{"compound": "Zn12SiGe5O24", "space_group": "P1, triclinic", "method": "DFT (PBEsol)", "volume per atom [A^3/atom]": 13}